Calculated properties

lithium barium ruthenium fluoride (LiBaRuF₆) (P2₁/c) by r²SCAN (remark: the magnetic order is undecided) → maximum magnetic moment on an individual atom 0.63 Bohr magnetons, magnetization 0.09 T, energy change from FM to the most stable non-FM ordering 0.0 meV per magnetic atom
LaNdAcMnPO₃Te (R-3m) by HSE06 → formation energy from the elements -2.59 eV per atom